Computed values

At the r2SCAN+rVV10 level, Cs₅OBr₂ in C2 shows a net magnetic moment of 0.00 μB/atom.
According to rVV10, yttrium hypocarbide electride in R3̄m has a net magnetic moment of 0.12 μB/atom.